Task: estimate the the bands' velocities (r²SCAN, with PBEsol's spin-orbit correction) result for LuPd2Ag2 (space group C2/m) (spin-orbit: if heavy).
Answer: plasma frequency (r2SCAN, with any SOC correction) 5.23 eV

Q: What does r²SCAN with the gap of HSE06, with independent particles give for Al1 In2 Li3 Te6 (space group I-42d)?
A: The k_film(248 nm) is 1.45 and the 248 nm refractive index (RI) of the film is 2.86.

Q: What does TASK give for Cd1 Mg1 P4 (space group Pc)?
A: The computed offset of the lowest direct gap above the band gap from the TASK meta-GGA is 0.26 eV.

Q: What does r²SCAN+rVV10 give for Cd1 Hg1 P4 (space group C2)?
A: The formation energy from the elements is -0.07 eV per atom.

Task: estimate the r²SCAN result for a (110)-oriented surface of S3 Se1 Zn4 (space group P-43m).
Answer: surface energy σ 0.51 J/m2

Task: estimate the HSE06 result for Be4 S3 Se1 (space group I-42m).
Answer: computed electronic band gap 3.72 eV

Task: estimate the r²SCAN result for the (001) surface of RbFe3Te3 (space group P21/m).
Answer: surface energy σ 0.19 J/m2

Task: estimate the r²SCAN result for Na1 P2 Pr1 S6 (space group P2_1/c).
Answer: formation energy from the elements -1.11 eV per atom

Q: What does r²SCAN give for Os1 Ti1 W2 (space group F-43m)?
A: The bulk elastic modulus is 291 GPa.

Task: estimate the r²SCAN+U+rVV10 result for O7 Ti1 V2 (space group Pa-3).
Answer: formation energy from the elements -2.57 eV per atom

Task: estimate the r²SCAN result for C2 Hf1 Nb2 (space group Immm).
Answer: volume 13.9 Å³/atom

Q: What does PBEsol give for N1 O3 Ta2 (space group Pn-3m)?
A: The D_calc is 11.63 g cm⁻³, the energy relative to competing phases is 366 meV atom⁻¹ and the D(E_F) is 0.60 per eV per atom.

Task: estimate the Boltzmann equation in r²SCAN+U, with Li's mass set to 1 result for Li1 N1 O5 W3 (space group Cmc2_1) (temperature: 300, mass of: Li, mass: 1.0).
Answer: off-diagonal fraction of the phonon thermal conductivity at 300 K in an r2SCAN+U BTE calculation with the mass of one atomic species changed 0.82 %, relative contribution of four-phonon processes to the scattering of heat-carrying modes at 300 K, from the r²SCAN+U Boltzmann transport equation with the atomic mass of one element modified 13.5 %, mean free path Λ_50 at which the normalised cumulative κ_lat reaches 0.5 (r²SCAN+U BTE, one element's mass modified, T = 300 K) 59.9 nm, lattice thermal conductivity along the a axis at 300 K from the Boltzmann transport equation using r²SCAN+U, with the mass of one element altered 44.76 W/m-K, κ_lat,b(300 K) from r²SCAN+U BTE calculations with the mass of one atomic species changed 47.14 W/m-K and κ_L along c at 300 K (r2SCAN+U BTE, modified mass for one element) 1.09 W/m-K

Task: estimate the r²SCAN result for CaCuAl4As2 (space group R-3m).
Answer: formation energy from the elements -0.49 eV per atom

Q: What does r²SCAN+rVV10 give for Cl6 Ge3 Te2 (space group P-3)?
A: The D_calc is 3.28 g cm⁻³, the energy relative to competing phases is 64 meV atom⁻¹, the cohesive energy (E_coh) is 3.02 eV per atom and the D(E_F) is 0.13 per eV per atom.

Task: estimate the r²SCAN result for Mg2BeB3CN (space group P3m1).
Answer: formation energy from the elements -0.38 eV per atom

Q: What does PBEsol give for Ag1 Cu3 P8 (space group P2_1)?
A: The D_calc is 4.66 g cm⁻³ and the energy relative to competing phases is 12 meV atom⁻¹.

Task: estimate the r²SCAN+rVV10 result for Ga1 Na1 Te2 (space group P3m1).
Answer: magnetization M 0.00 μB/atom

Task: estimate the r²SCAN result for MoC (space group I41md) (temperature: 300).
Answer: four-phonon contribution to the total scattering rate of heat-carrying phonons at 300 K (BTE, r2SCAN) 1.0 %, κ-weighted median phonon MFP (r2SCAN, BTE, 300 K) 244.8 nm and r2SCAN isotope effect P = (κ_pure − κ_nat)/κ_nat on the lattice thermal conductivity at 300 K 81.2 %

Task: estimate the r²SCAN result for the (001) surface of RbIrNbO6 (space group Cm) (remark: may be polar).
Answer: surface energy σ 0.68 J/m2

Task: estimate the the Boltzmann equation for a metal (on r²SCAN's electron-phonon coupling, with PBEsol's spin-orbit correction) result for As1 Si1 Ta1 (space group P4/nmm) (spin-orbit: if heavy).
Answer: resistivity due to phonon scattering at 300 K, calculated with the r2SCAN functional and any correction for spin-orbit interaction 61.22 μΩ·cm, smallest principal value of the phonon-limited resistivity tensor at 300 K 58.83 μΩ·cm, ρ_max/ρ_min over crystal directions 1.13, r2SCAN electron mean free path at 300 K, including any spin-orbit correction 7.3 nm, r2SCAN Drude scattering time τ of electrons at 300 K, including any SOC correction 16.1 fs and r2SCAN resistivity of a square wire of width 8 nm at 300 K, including any spin-orbit correction 108.9 μΩ·cm

Task: estimate the r²SCAN, for the best-conducting or the mean polarisation result for Cu5S2Cl3 (space group P3m1).
Answer: energy of the first plasmon for the polarisation of highest conductivity or averaged over polarisations 1.62 eV

Q: What does r²SCAN with the gap of HSE06, with independent particles give for Hf2SnO6 (space group P21/c) (gap: HSE06)?
A: The maximum principal long-wavelength index of refraction is 2.06 and the E_0 (Wemple-DiDomenico model) is 10.2 eV.

Q: What does r²SCAN give for B8 Ta3 (space group Fmmm)?
A: The formation energy from the elements is -0.61 eV per atom.